DFT results

FLuS (P4/nmm, tetragonal) | G0W0 with spin-orbit coupling | calculated VBM–CBM gap: 2.88 eV
Cd2NiO2(BO3) (Pbam) | r²SCAN+U | E_form: -1.59 eV per atom